DFT results

BEEF-vdW gives Li3Rh2Zn4 in P-3m1, #164 a density of 6.37 g/cm3, an energy relative to the most stable decomposition products of 2 meV/atom and a N(E_F) of 0.34 per eV per atom.